Simulation summary

According to rigid-ion Morse (force field), alpha-LiAlO2 (space group R-3m) (+0.5% biaxial strain in the (0001) plane) has a lowest optical-branch frequency at the BZ center (negative for an imaginary mode) of 293.6 cm⁻¹.
According to LDA, the silver oxide AgO (space group #131) has a lowest optical-branch frequency at the BZ center (negative for an imaginary mode) of 117.2 cm⁻¹.
At the PET-OMat-S (machine-learned potential) level, Cs2Co3N2S (space group P6/mmm) shows a lowest optical-branch frequency at the BZ center (negative for an imaginary mode) of -237.1 cm⁻¹.
At the PBE level, ordered Mg0.75Zn0.25O (space group #44) (+2% [100] uniaxial strain) shows a lowest optical-branch frequency at the BZ center (negative for an imaginary mode) of 170.8 cm⁻¹, a mean electronic dielectric constant ε∞ of 3.356 and a n∞ (orientational average) of 1.832.
According to PBEsol, Cd5S3Se2 (space group R3m) (+1% biaxial strain in the (0001) plane) has a lowest optical-branch frequency at the BZ center (negative for an imaginary mode) of 25.49 cm⁻¹.
According to MACE-MPA-0 (machine-learned potential), the scandium tantalum iridium boride ScTaIr6B (space group #216) has a lowest optical-branch frequency at the BZ center (negative for an imaginary mode) of 84.39 cm⁻¹.
At the PET-OMat-S (machine-learned potential) level, Nb6NiZn intermetallic (space group #200) shows a lowest optical-branch frequency at the BZ center (negative for an imaginary mode) of 90.86 cm⁻¹.
At the PBEsol level, B20 CoSi (space group #198) ((001)-plane biaxial strain: -4.5%) shows a lowest optical-branch frequency at the BZ center (negative for an imaginary mode) of 197.4 cm⁻¹.
At the PBE level, the yttrium ruthenium silicide YRu2Si2 (space group #139) (under an applied pressure of 12 GPa) shows a lowest optical-branch frequency at the BZ center (negative for an imaginary mode) of 157.9 cm⁻¹.
At the PBE+D3(BJ) level, hcp Mg (space group #194) ((10-10)-plane biaxial strain: -1.5%) shows a lowest optical-branch frequency at the BZ center (negative for an imaginary mode) of 140.3 cm⁻¹.
At the r2SCAN level, a sheet of GaTe (+1.5% biaxial strain in its plane) shows a lowest optical-branch frequency at the BZ center (negative for an imaginary mode) of 44.37 cm⁻¹.
According to PBEsol, ordered AlAs0.5P0.5 (space group #160) ((11-20)-plane biaxial strain: +0.5%) has a lowest optical-branch frequency at the BZ center (negative for an imaginary mode) of 61.83 cm⁻¹, a mean electronic dielectric constant ε∞ of 8.932 and a n∞ (orientational average) of 2.989.
According to r2SCAN, ordered TiSi0.5Ge0.5 (space group #12) has a lowest optical-branch frequency at the BZ center (negative for an imaginary mode) of 79.55 cm⁻¹.
At the PET-OMAD-S (machine-learned potential) level, Li6PBi (space group #187) ((0001)-plane biaxial strain: -1.5%) shows a lowest optical-branch frequency at the BZ center (negative for an imaginary mode) of -128.0 cm⁻¹.
At the PET-OMAD-S (machine-learned potential) level, the barium aluminum zirconium oxide BaAl2ZrO6 (space group #155) (under an applied pressure of 4 GPa) shows a lowest optical-branch frequency at the BZ center (negative for an imaginary mode) of -253.7 cm⁻¹.
According to revPBE+D3(BJ), anatase-type SnO2 ((001)-plane biaxial strain: +2.4%) has a lowest optical-branch frequency at the BZ center (negative for an imaginary mode) of 136.2 cm⁻¹, a mean electronic dielectric constant ε∞ of 4.324 and a n∞ (orientational average) of 2.079. In experiments on unstrained SnO2 (rutile, P42/mnm), the electronic permittivity is 4 and the refractive index is 2.006.